Computed values

- a free-standing (001) film of 3 cation layers cut from polar orthorhombic (Pca21) HfO2, polar axis c, with 1 × (F⁻ added on the positive face and O replaced by F on the negative face) per 26 Å² cell: r2SCAN+rVV10 (remark: not checked against measurements) layer-averaged bond length for cation layer 1 (layer 1 at the positive polar face) 2.063 Å, layer-averaged bond length for cation layer 2 (layer 1 at the positive polar face) 2.146 Å, layer-averaged bond length for cation layer 3 (layer 1 at the positive polar face) 2.085 Å
- unsupported (001) nanosheet comprising 12 cationic layers of orthorhombic Pca21-ZrO₂, polar axis c, with 1 × (F⁻ added on the positive face and O replaced by F on the negative face) per 27 Å² cell: r2SCAN+rVV10 (remark: not checked against measurements) layer-averaged bond length for cation layer 1 (layer 1 at the positive polar face) 2.077 Å, layer-averaged bond length for cation layer 2 (layer 1 at the positive polar face) 2.158 Å, layer-averaged bond length for cation layer 3 (layer 1 at the positive polar face) 2.150 Å, layer-averaged bond length for cation layer 4 (layer 1 at the positive polar face) 2.150 Å, layer-averaged bond length for cation layer 5 (layer 1 at the positive polar face) 2.149 Å, layer-averaged bond length for cation layer 6 (layer 1 at the positive polar face) 2.149 Å
- free-standing (001) slab of tetragonal (P42/nmc) Hf₀.₅Zr₀.₅O₂ with 6 cation layers, indexed on a 3.6 × 3.6 × 5.2 Å cell, Hf and Zr in alternate planes, with 1 NH3 taken up on each face per 26 Å² cell: r2SCAN+rVV10 (remark: not checked against measurements; the film left that phase as it relaxed, and what it became depends on the search) average bond length in cation layer 1 from the surface (averaged over both surfaces) 2.077 Å, average bond length in cation layer 2 from the surface (averaged over both surfaces) 2.110 Å, average bond length in cation layer 3 from the surface (averaged over both surfaces) 2.114 Å